Ni4/Pt(111), lowest-energy 3D or upright configuration; r2SCAN+rVV10; minimum intra-cluster Ni-Ni bond length 2.28 Å; nearest-neighbour distance to surface Pt 2.50 Å; Q_Bader of the cluster 1.08 e; μ_spin(cluster), Hirshfeld 4.6 μ_B; cluster–substrate binding energy excluding the relaxation of the detached cluster (positive = bound) 9.20 eV